compound  symmetry  system  functional  remark  result  experiment
cobalt monoboride  Cmcm  -  r2SCAN  -  transverse speed of sound in a polycrystal 4.675 km/s; elastic Debye temperature 787.5 K  CoB (Pnma): Debye temperature 696 K (calorimetric, low-temperature specific heat)
InAu₃  Pm3̄m  -  WC  -  calculated band gap 0.00 eV  -
AlNi₂Mg  P4/mmm  [110] axis strained uniaxially by +2.25%  HSE12s  -  calculated band gap 0.00 eV  -
Mo₄S₃SeTe₄  P3m1  -  BEEF-vdW  -  formation energy -0.32 eV/atom  -
TiNbGe  P6̄2m  -  TM  doubtful: the average over energy may be far from the value at the Fermi level itself, and can even change the other way  density of states within about 0.2 eV of the Fermi level 0.730 states/eV per atom  -
Al₃ScZn₂O₈  R3̄m  in the Zn₂ScGa₃O₈ lattice  MACE-MPA-0 (machine-learned potential)  without LO-TO splitting  highest zone-center phonon frequency 627 cm-1  -
BiCu₃Se₄  I4̄2m  -  r2SCAN+rVV10  -  density of states within about 0.4 eV of the Fermi level 0.555 states/eV per atom  -
HgZn₃SSeTe₂  Cm  -  PBEsol  -  formation energy -0.43 eV/atom  -